Calculated properties

DFT-PBEsol predicts that Pb$_{5}$SSe$_{4}$ in I4/m has a formation energy of -0.54 eV atom⁻¹.

DFT-r2SCAN gives Pd$_{7}$AlGe$_{2}$ in I4/mmm a length of lattice vector a of 3.999 Å and a cell length c of 19.51 Å.

PBEsol+D3(BJ) gives the (100) surface of AgInS2 in Pmn21 (4.1 Å film) an ionization energy of 5.50 eV.

DFT-PBEsol gives Fr$_{3}$As(0001) surface in P6$_{3}$/mmc (thickness t = 22.7 Å) (remark: doubtful) a work function of 1.74 eV.

WC gives Cs$_{2}$KIrF$_{6}$(110) surface in Fm-3m (thickness t = 12.8 Å) an ionization energy of 3.61 eV.

r2SCAN+SOC predicts that Sb at the Sn position (Sb$_{Sn}$) in ScZr$_{3}$Sn$_{2}$ in P-4m2 (1 out of 8) has an average DOS within approximately ±0.4 eV of the Fermi level of 0.808 states/eV per atom.

HSE12s gives Y$_{3}$AlSe$_{2}$(001) surface in Immm (thickness t = 19.0 Å) (remark: doubtful: it includes the strain energy of another functional's geometry) a γ$_{surf}$ of 1.03 J m-2.

DFT-PBEsol gives Ni at the Rh position (Ni$_{Rh}$) in LaRhC$_{2}$ in P4$_{1}$ (1 out of 8) a ΔE$_{sub}$ of 0.17 eV.